Calculated properties

1. phase change Rh<sub>4</sub>F<sub>20</sub> (solid) → Rh<sub>4</sub>F<sub>20</sub> (gas), molecular crystal, SG P21/c, 2 f.u./primitive cell: r²SCAN+rVV10//rev-vdW-DF2 (remark: the same calculation in rev-vdW-DF2 missed its lab check on differences between like compounds; a free molecule has an imaginary mode; a free molecule's electronic state is unsure) vibrationless sublimation energy Δ<sub>sub</sub>E at 0 K 156.1 kJ/mol, ΔH<sub>sub</sub>(298 K) 151.5 kJ/mol
2. solid Al(PEt3)Cl3, molecular crystal, space group P21/c, 4 formula units per primitive cell, hypothetical packing copied from the Ga analogue: r²SCAN-D4//rev-vdW-DF2 (remark: the same calculation in rev-vdW-DF2 missed its lab check on differences between like compounds) vibrationless sublimation energy Δ<sub>sub</sub>E at 0 K 102.6 kJ/mol, ΔH<sub>subl</sub> at 298 K (est., static energy less 2RT) 97.6 kJ/mol, D4 London dispersion contribution to the sublimation energy (no vibrations) 49.8 kJ/mol